DFT results

hexagonal Au1 Ga1 V1 [P-62m], on the lattice of VIrGa by BEEF-vdW => density of states within about 0.2 eV of the Fermi level 0.917 states/eV per atom, spin polarisation near the Fermi level 35.08 %, largest spin moment on one atom 1.201 μB
orthorhombic Al1 Co4 Ge1 In2 [Pmmm], +1.5% biaxial strain in the (001) plane by DFT (LDA) => net moment 0.25 μB per atom
Al3InP3Sb [Pmm2] by DFT-PBEsol => mean electron mass 0.29 electron masses
tetragonal ordered Sn0.3Si0.7 [I-4m2], at 1 GPa by DFT-PBEsol => lowest optical phonon at the zone centre (negative if imaginary) 26.54 cm⁻¹